Calculated properties

crystal  symmetry  theory  result
GaVSe3  P21/m  r2SCAN+rVV10  mean electron effective mass 2.50 electron masses
Hf2Fe2CoRhAl2  P-4m2, tetragonal  r²SCAN  mean Bader charge (Hf) 1.50 e; mean Bader charge (Fe) -1.13 e; mean Bader charge (Co) -1.60 e; mean Bader charge (Rh) -2.24 e; mean Bader charge (Al) 1.55 e